First-principles data

GGA-PBEsol run on ordered AlAs₀.₅Sb₀.₅ in R3m finished: elastic constant C13 = 32.84 GPa, elastic constant C33 = 120.6 GPa, elastic constant C44 = 29.41 GPa, Poisson's ratio (Hill average) = 0.269, Vickers hardness (empirical estimate) = 5.031 GPa, longitudinal speed of sound in a polycrystal = 5.124 km/s